HSE run on Sr2SiF8(001) slab (C2/m, #12), 4.4 Å thick finished: calculated band gap = 8.27 eV
r²SCAN run on Co3Cu (R-3m), (11-20) surface, 4.9 Å film finished: density of states within about 0.2 eV of the Fermi level = 0.725 states/eV per atom, largest spin moment on one atom = 2.089 μB
vdW-DF3-opt1 run on Pd3Ge4 (R-3m), (11-20) surface, 9.8 Å film finished: calculated band gap = 0.00 eV
vdW-DF-cx run on AuPt3Sr2Si4 (P-4m2, #115), Hg dopant on an Au site (Hg_Au), sublattice concentration 1/4 (remark: doubtful: it includes the strain energy of another functional's geometry) finished: substitution energy = 0.04 eV
r²SCAN+D3(BJ) run on ferroelectric NbLiO3, In dopant on a Li site (In_Li), sublattice concentration 1/8 (remark: doubtful: it includes the strain energy of another functional's geometry) finished: substitution energy = 4.37 eV
SevenNet-0+D3(BJ) (machine-learned potential) run on SiSbSe3 (R-3) finished: lowest optical phonon at the zone centre (negative if imaginary) = 32.64 cm⁻¹
r²SCAN run on Co2N (Pbcn, #60), neutral vacant N site (Va_N), 24-atom supercell (remark: doubtful) finished: density of states within about 0.4 eV of the Fermi level = 0.831 states/eV per atom, spin polarisation near the Fermi level = -30.88 %, net spin moment of the cell = 8.467 μB, largest spin moment on one atom = 1.583 μB
EAM (force field) run on Mo6Ti (Fmmm, #69) finished: volume = 15.9 Å³/atom
GGA-PBEsol run on Ce2Ni2Sn (Immm), (010) surface, 11.5 Å film finished: magnetic moment = 0.21 μB/atom
MS0 run on AuI (C2/m, #12), isolated sheet, 1-layer finished: ionization potential = 5.01 eV
r²SCAN run on PbSnZnRh4Fe (I-4m2, #119) finished: calculated band gap = 0.00 eV
r²SCAN run on Al4Ir5Ta (P4/mmm, #123), neutral Al-on-Ir antisite defect (Al_Ir) (8-fold site), 40-site supercell, all Δμ = 0 relative to the elemental phases finished: formation energy = 2.51 eV
HSEsol run on Ni2CoV2Si4 (P3m1, #156) finished: density of states within about 0.4 eV of the Fermi level = 0.304 states/eV per atom, spin polarisation near the Fermi level = -20.51 %, largest spin moment on one atom = 1.043 μB
r²SCAN+SOC run on RuMo4Nb5 (P4/mmm, #123) finished: calculated band gap = 0.00 eV
r²SCAN+rVV10 run on Ga11GeSe6S6 (P3, #143), dopants on mutually distant sites (remark: doubtful: the reference from which the result counts may be unsound) finished: interaction energy of the pair (negative for attraction) = -0.649 eV
DFT-LDA run on Ta5Ba2O9 (P4/mmm, #123), N dopant on an O site (N_O) (site 1 of 4), sublattice concentration 1/18 (remark: doubtful: it includes the strain energy of another functional's geometry) finished: substitution energy = 1.47 eV
r²SCAN run on InCoF6 (R-3) finished: lattice constant a = 5.103 Å, lattice constant c = 13.91 Å
r²SCAN+SOC run on Cu10ZrSc (Pmmm, #47), neutral B interstitial (B_i), 24-site supercell, all Δμ = 0 relative to the elemental phases (remark: doubtful: it includes the strain energy of another functional's geometry) finished: formation energy = 0.53 eV
r²SCAN run on Au3In3Sn2 (Pmm2), (110) surface, 7.1 Å film finished: work function = 4.33 eV
HSE run on CoV7 (I4/mmm, #139) finished: density of states within about 0.2 eV of the Fermi level = 0.635 states/eV per atom
GGA-PBEsol run on L12 SnPd3, Ni dopant on a Pd site (Ni_Pd), sublattice concentration 1/24 (remark: doubtful: the moment doesn't fit the electron count, so bands are partly filled on this k-mesh) finished: net spin moment of the cell = 0.572 μB, largest spin moment on one atom = 0.177 μB
HSE06+D3(BJ) run on Ga4In2Te3Se3 (Cm, #8), isolated sheet, thickness of 2 layers (remark: doubtful) finished: ionization potential = 5.77 eV
r²SCAN run on InZnSc (P6_3mc, #186), neutral interstitial Zn (Zn_i), 36-site supercell, all Δμ = 0 relative to the elemental phases finished: formation energy = 1.18 eV
r²SCAN+SOC run on GaPdSc(11-20) slab (P-6m2, #187), 8.7 Å thick (remark: doubtful: it includes the strain energy of another functional's geometry) finished: surface energy = 1.63 J/m2
r²SCAN+SOC run on In4Sr3Ge2(110) slab (C2/m, #12), 17.2 Å thick finished: work function = 3.42 eV
r²SCAN run on BiIn (P4/nmm, #129), Mn dopant on an In site (Mn_In), sublattice concentration 1/16 finished: spin polarisation near the Fermi level = 6.32 %, net spin moment of the cell = 4.431 μB, largest spin moment on one atom = 4.528 μB
DFT-LDA run on K4Na2AsBi (P-6m2, #187), S dopant on an As site (S_As), sublattice concentration 1/4 finished: calculated gap between filled and empty levels = 0.000 eV
r²SCAN+SOC run on Au2VNb2 (I4/mmm, #139), neutral vanadium-on-Au antisite defect, 25-site supercell, all Δμ = 0 relative to the elemental phases (remark: doubtful: it includes the strain energy of another functional's geometry) finished: formation energy = 1.14 eV
r²SCAN run on Pd12W (Im-3, #204), neutral vacant Pd site (Va_Pd), 26-atom supercell finished: density of states within about 0.4 eV of the Fermi level = 1.044 states/eV per atom
HISS run on SnV2Ti (P4_2/mmc, #131), Nb dopant on a Ti site (Nb_Ti), 12.5% Nb doping (remark: doubtful: the cells may differ in a second way, such as a distortion that only some of them made, so their differences needn't come from the stated change) finished: density of states within about 0.4 eV of the Fermi level = 0.633 states/eV per atom
revTPSS run on alpha-MoB2 (P6/mmm) finished: density of states within about 0.4 eV of the Fermi level = 0.491 states/eV per atom
r²SCAN run on Pt6Cu5As (Immm), (001) surface, 11.8 Å film finished: work function = 5.12 eV